Formula	Symmetry	Functional	Colour CIELAB (L*)	Colour CIELAB (a*)	Colour CIELAB (b*)	Colour CIELAB (C*)
VCrC	P3m1, trigonal	r²SCAN	81	-1	2	2
LaY2Ga4	Immm, orthorhombic	r²SCAN	71	6	1	6
YPd2Cu3	P6/mmm	r²SCAN	80	3	3	4
ordered Hf0.2Ti0.8Ir	P4/mmm, tetragonal	r²SCAN	79	-2	1	2
Sc3Rh4As4	Immm, orthorhombic	r²SCAN	76	1	-1	1
Ca2Pt2Si3	Cmcm, orthorhombic	r²SCAN	71	-1	-1	1
VRu2Pt	P4/mmm, tetragonal	r²SCAN	87	-1	0.00	2
LaAg2Au2	I4/mmm	r²SCAN	80	-2	12	12